Within ωB97M-V//ωB97X-D3(BJ), gaseous InHBr2 (name: dibromohydridoindium) is found to have an In-centred 5p character of the orbital holding the additional electron in the structurally relaxed anion of 35 %, an In-centred 5s character of the orbital holding the additional electron in the structurally relaxed anion of 28 %, a Br-centred 4p character of the orbital holding the additional electron in the structurally relaxed anion of 20 %, a H-centred 1s character of the orbital holding the additional electron in the structurally relaxed anion of 10 %, a proportion of the added electron's orbital lying outside the occupied shells of the free atoms at the optimized anion geometry of 7 % and an rms radius of the added electron's orbital at the anion equilibrium geometry of 2.2 Å. gaseous InMe(iPr) (name: isopropyl(methyl)indium) was studied in ωB97M-V//ωB97X-D3(BJ), where its In-centred 5p character of the orbital holding the additional electron in the structurally relaxed anion equals 38 %, its In-centred 5s character of the orbital holding the additional electron in the structurally relaxed anion equals 27 %, its C-centred 2p character of the orbital holding the additional electron in the structurally relaxed anion equals 20 %, its H-centred 1s character of the orbital holding the additional electron in the structurally relaxed anion equals 5 %, its proportion of the added electron's orbital lying outside the occupied shells of the free atoms at the optimized anion geometry equals 5 % and its rms radius of the added electron's orbital at the anion equilibrium geometry equals 2.3 Å. gaseous InMe2(CF3) (name: dimethyl(trifluoromethyl)indium) was studied in ωB97M-V//ωB97X-D3(BJ), where its In-centred 5p character of the orbital holding the additional electron in the structurally relaxed anion equals 50 %, its In-centred 5s character of the orbital holding the additional electron in the structurally relaxed anion equals 22 %, its C-centred 2p character of the orbital holding the additional electron in the structurally relaxed anion equals 11 %, its H-centred 1s character of the orbital holding the additional electron in the structurally relaxed anion equals 4 %, its proportion of the added electron's orbital lying outside the occupied shells of the free atoms at the optimized anion geometry equals 8 % and its rms radius of the added electron's orbital at the anion equilibrium geometry equals 2.1 Å. Within ωB97M-V//ωB97X-D3(BJ), gaseous InH2(NHMe) (name: dihydrido(methylamido)indium) is found to have an In-centred 5p character of the orbital holding the additional electron in the structurally relaxed anion of 59 %, an In-centred 5s character of the orbital holding the additional electron in the structurally relaxed anion of 16 %, a N-centred 2p character of the orbital holding the additional electron in the structurally relaxed anion of 10 %, a H-centred 1s character of the orbital holding the additional electron in the structurally relaxed anion of 9 %, a proportion of the added electron's orbital lying outside the occupied shells of the free atoms at the optimized anion geometry of 6 % and an rms radius of the added electron's orbital at the anion equilibrium geometry of 2.3 Å. gaseous InH2I (name: dihydridoiodoindium) was studied in ωB97M-V//ωB97X-D3(BJ), where its In-centred 5p character of the orbital holding the additional electron in the structurally relaxed anion equals 54 %, its In-centred 5s character of the orbital holding the additional electron in the structurally relaxed anion equals 19 %, its H-centred 1s character of the orbital holding the additional electron in the structurally relaxed anion equals 12 %, its I-centred 5p character of the orbital holding the additional electron in the structurally relaxed anion equals 9 %, its proportion of the added electron's orbital lying outside the occupied shells of the free atoms at the optimized anion geometry equals 6 % and its rms radius of the added electron's orbital at the anion equilibrium geometry equals 2.2 Å. gaseous InMe2(NEtMe) (name: (ethylmethylamido)dimethylindium) was studied in ωB97M-V//ωB97X-D3(BJ), where its In-centred 5p character of the orbital holding the additional electron in the structurally relaxed anion equals 45 %, its In-centred 5s character of the orbital holding the additional electron in the structurally relaxed anion equals 20 %, its C-centred 2p character of the orbital holding the additional electron in the structurally relaxed anion equals 9 %, its N-centred 2p character of the orbital holding the additional electron in the structurally relaxed anion equals 8 %, its H-centred 1s character of the orbital holding the additional electron in the structurally relaxed anion equals 6 % and its proportion of the added electron's orbital lying outside the occupied shells of the free atoms at the optimized anion geometry equals 9 %. Within ωB97M-V//ωB97X-D3(BJ), gaseous InH(OMe)2 (name: hydridodimethoxoindium) is found to have an In-centred 5p character of the orbital holding the additional electron in the structurally relaxed anion of 42 %, an In-centred 5s character of the orbital holding the additional electron in the structurally relaxed anion of 26 %, an O-centred 2p character of the orbital holding the additional electron in the structurally relaxed anion of 14 %, a H-centred 1s character of the orbital holding the additional electron in the structurally relaxed anion of 10 %, a proportion of the added electron's orbital lying outside the occupied shells of the free atoms at the optimized anion geometry of 6 % and an rms radius of the added electron's orbital at the anion equilibrium geometry of 2.0 Å. gaseous InCl(AsH3) (name: (arsine)chloroindium) was studied in ωB97M-V//ωB97X-D3(BJ), where its In-centred 5p character of the orbital holding the additional electron in the structurally relaxed anion equals 91 % and its rms radius of the added electron's orbital at the anion equilibrium geometry equals 2.7 Å. Within ωB97M-V//ωB97X-D3(BJ), gaseous InMe2(OPh) (name: dimethyl(phenoxo)indium) is found to have an In-centred 5p character of the orbital holding the additional electron in the structurally relaxed anion of 42 %, an In-centred 5s character of the orbital holding the additional electron in the structurally relaxed anion of 24 %, a C-centred 2p character of the orbital holding the additional electron in the structurally relaxed anion of 14 %, a proportion of the added electron's orbital lying outside the occupied shells of the free atoms at the optimized anion geometry of 8 % and an rms radius of the added electron's orbital at the anion equilibrium geometry of 2.2 Å. Within ωB97M-V//ωB97X-D3(BJ), gaseous In(tBu)3 (name: tris(tert-butyl)indium) is found to have an In-centred 5p character of the orbital holding the additional electron in the structurally relaxed anion of 61 %, an In-centred 5s character of the orbital holding the additional electron in the structurally relaxed anion of 15 %, a C-centred 2p character of the orbital holding the additional electron in the structurally relaxed anion of 12 %, a H-centred 1s character of the orbital holding the additional electron in the structurally relaxed anion of 5 %, a proportion of the added electron's orbital lying outside the occupied shells of the free atoms at the optimized anion geometry of 4 % and an rms radius of the added electron's orbital at the anion equilibrium geometry of 2.3 Å. gaseous InHMeCl (name: chlorohydrido(methyl)indium) was studied in ωB97M-V//ωB97X-D3(BJ), where its In-centred 5p character of the orbital holding the additional electron in the structurally relaxed anion equals 49 %, its In-centred 5s character of the orbital holding the additional electron in the structurally relaxed anion equals 22 %, its H-centred 1s character of the orbital holding the additional electron in the structurally relaxed anion equals 8 %, its C-centred 2p character of the orbital holding the additional electron in the structurally relaxed anion equals 6 %, its Cl-centred 3p character of the orbital holding the additional electron in the structurally relaxed anion equals 6 % and its proportion of the added electron's orbital lying outside the occupied shells of the free atoms at the optimized anion geometry equals 7 %. Within ωB97M-V//ωB97X-D3(BJ), gaseous In(NCO) (name: (isocyanato)indium) is found to have an In-centred 5p character of the orbital holding the additional electron in the structurally relaxed anion of 96 % and an rms radius of the added electron's orbital at the anion equilibrium geometry of 2.7 Å. gaseous InMe2(CH2tBu) (name: dimethyl(neopentyl)indium) was studied in ωB97M-V//ωB97X-D3(BJ), where its In-centred 5p character of the orbital holding the additional electron in the structurally relaxed anion equals 57 %, its In-centred 5s character of the orbital holding the additional electron in the structurally relaxed anion equals 17 %, its C-centred 2p character of the orbital holding the additional electron in the structurally relaxed anion equals 10 %, its H-centred 1s character of the orbital holding the additional electron in the structurally relaxed anion equals 5 %, its C-centred 2s character of the orbital holding the additional electron in the structurally relaxed anion equals 4 % and its proportion of the added electron's orbital lying outside the occupied shells of the free atoms at the optimized anion geometry equals 7 %. Within ωB97M-V//ωB97X-D3(BJ), gaseous InMe(SiH3) (name: methyl(silyl)indium) is found to have an In-centred 5p character of the orbital holding the additional electron in the structurally relaxed anion of 35 %, an In-centred 5s character of the orbital holding the additional electron in the structurally relaxed anion of 30 %, a Si-centred 3p character of the orbital holding the additional electron in the structurally relaxed anion of 10 %, a C-centred 2p character of the orbital holding the additional electron in the structurally relaxed anion of 8 %, a H-centred 1s character of the orbital holding the additional electron in the structurally relaxed anion of 6 % and a proportion of the added electron's orbital lying outside the occupied shells of the free atoms at the optimized anion geometry of 5 %.